unsupported 6-cation-layer HfO$_{2}$ (001) slab cleaved from the monoclinic P21/c phase, with 2 × (O replaced by 2 F) on each face per 26 Å² cell; r2SCAN on r2SCAN+rVV10 geometries (remark: not checked against measurements); surface energy (mean of both faces, relative to the crystal and free HF and H2O at 0 K): -1.09 J/m2; energy relative to the bulk monoclinic (P21/c) phase and free HF and H2O at 0 K: -299.6 meV per cation; energy change from the bare film (per O replaced by 2 F, taking up HF and giving off H2O, negative if favorable): -2.353 eV; magnitude of the difference between its faces' vacuum levels: 0.00 eV